Computed values

We ran r2SCAN on barium copper phosphide (Ba₂Cu₆P₃) [P-62m] and found that its formation energy is -0.5 eV atom⁻¹.

We ran LDA on TiNb7Al4C4 [P3m1] and found that its formation energy is -0.6 eV atom⁻¹.

When BaZn intermetallic [P6₃/mmc] is calculated with AM05 (remark: doubtful: it includes the strain energy of another functional's geometry), the formation energy is 0.0 eV atom⁻¹.

When LaRh2B2N [I4/mmm] is calculated with PBEsol, the formation energy is -1.0 eV atom⁻¹.